formula & symmetry & theory & remark & formation enthalpy [eV/atom] \\
\hline
CsKCd2Cl4Br2 & I4/mmm & hybrid DFT (HSE06) & - & -1.50 \\
tetragonal BaTa2O6 & P4/mmm & TM & - & -3.03 \\
BaInP & P3m1 & PBEsol+D3 & doubtful: it includes the strain energy of another functional's geometry & -0.70 \\
tetragonal ScAuIn5 & P4/mmm & DFT (LDA) & - & -0.26 \\
monoclinic Li2AcAlTe2SeS & Cm & DFT (r2SCAN) & - & -1.46 \\
trigonal Hf2Sn3S10 & P-3m1 & optPBE-vdW & - & -1.01 \\
tetragonal ordered Hf0.5Zr0.5RuBi & P-4m2 & SCAN+rVV10 & - & -0.39 \\
tetragonal AuZn2Ga & P4/mmm & DFT-PBEsol & - & -0.12 \\